Calculated properties

crystal; space group; method; K0 [GPa]
monoclinic MgRuO4; P2/c; MACE-MPA-0 (machine-learned potential); 114
orthorhombic BaAlIn2Ge; Imm2; HSE; 46
orthorhombic Ga3BNP3; Amm2; PET-OMAD-S (machine-learned potential); 111
trigonal BaHfSb2O8; P-3m1; PBEsol+D3(BJ); 66